vdW-DF2 gives iron replacing ruthenium (Fe_Ru) in tetragonal Ru4YP2 (P4_2/mnm) (1/16 substitution) (remark: doubtful: it includes the strain energy of another functional's geometry) a substitution energy of -0.06 eV.
MGGAC gives a (10-10)-oriented trigonal Zn3Cd2MgS6 surface (P31m) (film thickness 5.9 Å) an ionization potential of 6.70 eV.
SevenNet-l3i5 (machine-learned potential) predicts that monoclinic Mg2Si3O8 (C2/m) has an energy of formation of -2.68 eV per atom.
rVV10 predicts that a sheet of NbSn2S4Se2 (C2/m) (2 layers) has a work function of 5.76 eV.
PET-OMat-S (machine-learned potential) predicts that VW2Si6 (Immm) (remark: without LO-TO splitting) has a top optical phonon of 443 cm⁻¹.
r2SCAN predicts that barium replacing potassium (Ba_K) in monoclinic ordered Cs0.5K0.5O (C2/c) (1/8 substitution) (remark: doubtful) has a net spin moment of the cell of 0.081 μB and a largest spin moment on one atom of 0.002 μB.
r2SCAN predicts that monoclinic ordered Ca2CdAs0.5P0.5Sb (Cm) has a hole mass (harmonic mean over directions) of 0.468 m_e, a median energy of the optical transitions of 3.517 eV and an energy of mixing from Ca2CdAsSb and Ca2CdPSb in the Cmc21 structure of 0.966 meV/atom.
HSE06+D3(BJ) predicts that monoclinic SnPt3SeS7 (Cm) has an energy of formation of -0.53 eV per atom.
r2SCAN+D3(BJ)-ATM predicts that bismuth replacing vanadium (Bi_V) in monoclinic VScO4 (C2/c) (1/4 substitution) has a substitution energy of 6.58 eV.
PBEsol gives the neutral bismuth vacancy (V_Bi) (6-fold site) in graţianite (Bi2MnS4) (simulation box of 28 atoms) (remark: not the ground state) a net spin moment of the cell of 17 μB and a largest spin moment on one atom of 4.010 μB.
r2SCAN gives the (11-20) surface of Ti3TaC2N2 (R-3m) (6.1 Å film) a mean distance to the nearest neighbour of 2.024 Å, a distance between the film's outermost nuclei of 4.678 Å and a shortest distance between two atoms of 1.974 Å.
r2SCAN gives the (10-10) surface of PbAl2ZrO6 (P-3m1) (9.0 Å film) an electron affinity of 2.61 eV.
LDA predicts that orthorhombic ordered Ag4In0.5Ga0.5SnSb2 (Fmm2) has a density of states within about 0.4 eV of the Fermi level of 0.333 states/eV per atom.
r2SCAN gives tetragonal In12YCa3 (P4/mmm) a lattice constant a of 4.675 Å and a lattice constant c of 18.58 Å.
HSE06 predicts that tetragonal Cd2RaP2 (I4/mmm) has a volume of 25.7 Å³ per atom.
vdW-DF2 gives silicon replacing phosphorus (Si_P) in rhombohedral ordered AlP0.125As0.875 (R3) (1/4 substitution) (remark: doubtful) a net spin moment of the cell of 0.250 μB and a largest spin moment on one atom of 0.069 μB.